DFT results

r²SCAN+rVV10 predicts that Mg₂₅Sn₂As₁₄ (#1) has a volumetric mass density of 3.22 g cm⁻³, an energy relative to competing phases of 27 meV per atom and a cohesive energy E_c of 3.00 eV atom⁻¹.

DFT-r2SCAN predicts that Pt3Sn2 (Ibam) has a volumetric mass density of 14.39 g cm⁻³, an energy relative to competing phases of 105 meV per atom, a cohesive energy E_c of 5.13 eV atom⁻¹ and a DOS(E_F) of 0.36 per eV per atom.

r²SCAN+rVV10 predicts that Na₂MgTi(PO₄)₂(SO₄) (#9) has a volumetric mass density of 2.89 g cm⁻³, an energy relative to competing phases of 48 meV per atom and a cohesive energy E_c of 5.32 eV atom⁻¹.

DFT-r2SCAN predicts that ScTi₃C₃N (#129) has a volumetric mass density of 4.74 g cm⁻³, an energy relative to competing phases of 21 meV per atom, a cohesive energy E_c of 6.97 eV atom⁻¹ and a DOS(E_F) of 0.09 per eV per atom.

r²SCAN+U predicts that KLi8CuCo5Si5O20 (Cc) has a volumetric mass density of 3.45 g cm⁻³ and an energy relative to competing phases of 44 meV per atom.

DFT-r2SCAN predicts that Hf₂CN (#166) has a volumetric mass density of 13.20 g cm⁻³, an energy relative to competing phases of 9 meV per atom, a cohesive energy E_c of 7.90 eV atom⁻¹ and a DOS(E_F) of 0.22 per eV per atom.

DFT-r2SCAN predicts that Ho₅Sc₃Ir₂Al₂ (#216) has a volumetric mass density of 8.19 g cm⁻³, an energy relative to competing phases of 39 meV per atom and a DOS(E_F) of 0.50 per eV per atom.

DFT-r2SCAN gives LaAgTa₂O₇ (#91) a volumetric mass density of 8.11 g cm⁻³, an energy relative to competing phases of -1 meV per atom and a cohesive energy E_c of 6.81 eV atom⁻¹.

DFT-r2SCAN predicts that NbPd₁₇Au₇Zn₁₁Al₁₂ (#156) has a volumetric mass density of 10.17 g cm⁻³, an energy relative to competing phases of 50 meV per atom, a cohesive energy E_c of 3.92 eV atom⁻¹ and a DOS(E_F) of 0.25 per eV per atom.

r²SCAN+rVV10 gives GaSb₂SeS₃Cl (#11) a volumetric mass density of 4.19 g cm⁻³, an energy relative to competing phases of 47 meV per atom and a cohesive energy E_c of 3.27 eV atom⁻¹.

DFT-r2SCAN predicts that Na₃LaMo₄O₁₂ (#204) has a volumetric mass density of 5.56 g cm⁻³, an energy relative to competing phases of 20 meV per atom, a cohesive energy E_c of 5.55 eV atom⁻¹ and a DOS(E_F) of 0.12 per eV per atom.

DFT-r2SCAN gives Cu₅AuGa₂Al₄O₁₂ (#10) a volumetric mass density of 6.34 g cm⁻³, an energy relative to competing phases of 37 meV per atom and a cohesive energy E_c of 5.20 eV atom⁻¹.

r²SCAN+rVV10 predicts that KScTeS (R3m) has a volumetric mass density of 3.74 g cm⁻³ and a cohesive energy E_c of 4.39 eV atom⁻¹.

DFT-r2SCAN predicts that NiPtBe2 (P4/mmm) has a volumetric mass density of 11.22 g cm⁻³, a cohesive energy E_c of 5.09 eV atom⁻¹ and a DOS(E_F) of 0.291 per eV per atom.

r²SCAN+U gives Fe₂O₂(TeO₃) (#2) a volumetric mass density of 4.98 g cm⁻³ and an energy relative to competing phases of 86 meV per atom.

r²SCAN+rVV10 gives RbAu (#221) a volumetric mass density of 7.16 g cm⁻³, an energy relative to competing phases of 18 meV per atom and a cohesive energy E_c of 2.55 eV atom⁻¹. Experimentally, RbAu (Pm-3m) has a density of 6.78 g/cm³ (CsCl type).